Computed values

## Sb on Si's site near the interface of SiO2 on Si0.75Ge0.25(001) strained to Si, 1.7 Å into the amorphous SiO2 from interface 1, at a site bonded to 4 O
HSE06 results
remark: one site in one model
net spin moment (charge state 0): 1 μB
length of the Sb atom's shortest bond, to O (charge state 0): 1.936 Å
intrinsic atomic orbital (IAO) charge of the Sb atom (charge state 0): 1.54 e
largest Hirshfeld spin of one atom, on Si (charge state 0): 0.39 μB

## amorphous In-Ga-Zn oxide (In:Ga:Zn = 2:3:1), O atom (neighbours Ga at 1.84 Å (which has 4 O), Ga at 2.05 Å (5 O), Zn at 2.14 Å (5 O), Zn at 2.34 Å (4 O)), defect-free, quenched sample 3, 1 eV broadening, energy scale calibrated to ZnO's measured peak
r2SCAN with a full core hole results
remark: such values missed their lab check; a learned potential made the glass
onset of the O K-edge absorption (where the cross-section reaches 0.25 Mb): 532.15 eV
centroid of the O K-edge absorption (over 528 to 548 eV): 538.36 eV
peak energy of the O K-edge absorption (1st of 3 peaks): 534.5 eV
peak energy of the O K-edge absorption (2nd of 3 peaks): 539.4 eV
peak energy of the O K-edge absorption (3rd of 3 peaks): 541.3 eV

## germanium-I, Tc at a substitutional site (TcGe), net spin 1 μB at charge 0 and 0 μB at charge -1
r2SCAN results
remark: one charge would lose its carrier to a band; such barriers missed their lab check, and real ones can be far lower
classical capture barrier from the configuration-coordinate curves (electron capture at charge 0): 0.92 eV
Marcus capture barrier (electron capture at charge 0): 1.17 eV
classical capture barrier from the configuration-coordinate curves (hole capture at charge -1): 0.08 eV
Marcus capture barrier (hole capture at charge -1): 0.08 eV

## 4H-silicon carbide (P6₃mc, #186), C self-interstitial adjacent to Ti substituting for Si (Cᵢ–Ti(Si)), 4H polytype, charge -1, spin 1/2, on the quasi-cubic site of Si, about Cs symmetry
DD-PBE0 on HSE06 geometries results
net spin on all the C atoms: 0.67 electrons
net spin on all the Si atoms: 0.19 electrons
net spin on all the Ti atoms: 0.14 electrons

## reaction AlH(EtCp)* → AlH* + (EtCp)* on Al/Ru-terminated RuAl(110)
harmonic transition-state theory on r2SCAN+rVV10//rev-vdW-DF2 results
remark: the same calculation in rev-vdW-DF2 missed its lab check on barriers; an adsorbate's ring lies on the surface, and has nearly left its metal; the slab's lower magnetic state isn't used
log10 of the forward rate constant in s⁻¹ (200 °C): 7.4
log10 of the forward rate constant in s⁻¹ (300 °C): 8.6
log10 of the forward rate constant in s⁻¹ (400 °C): 9.5

## reactant complex of the gas-phase abstraction Rh(EtCp)(chd) + H → Rh(cyclo[CH2CHCHCHCHCH])(EtCp) + H2, doublet; chd: 1,3-cyclohexadiene
ωB97X-D3(BJ) results
entropy at 298 K and 1 bar relative to the separated reactants: -91.3 J/(mol K)
Rh-H distance (additional bond between the two reactants): 1.56 Å
Rh-H Mayer bond order (additional bond between the two reactants): 0.87
total Hirshfeld charge on the first reactant's atoms: 0.10 e
net spin population on the first reactant's atoms: 0.98

## amorphous indium-zinc oxide (1:2 In:Zn), O atom (bonded to 3 In and 1 Zn; to 3 In and 2 Zn without the defect; 3.20 Å from the defect) at an O vacancy (charge 0; the missing O was bonded to 3 In and 2 Zn; nearest metals Zn at 1.6 Å, In at 1.9 Å, In at 2.4 Å, Zn at 2.4 Å and In at 2.7 Å)
r2SCAN results
remark: not checked against measurements; a learned potential made the glass; includes a lasting rearrangement of the glass; with the core hole its sign may differ
initial-state O 1s binding-energy shift (relative to its element's mean in the defect-free film): -0.20 eV
initial-state O 1s binding-energy shift (relative to the same atom without the defect): -0.14 eV

## amorphous Ga-Zn oxide (Ga:Zn = 1:5), Zn atom (bonded to 4 O at 1.99 to 2.14 Å), defect-free, quenched sample 5
r2SCAN with semicore states results
remark: such values missed their lab check; a learned potential made the glass
quadrupole coupling C_Q of ⁶⁷Zn: 20.8 MHz